Task: estimate the r²SCAN result for Y₂VRu₃ (#194).
Answer: worst-axis ρ_0λ 23.1 ×10⁻¹⁶ Ω m²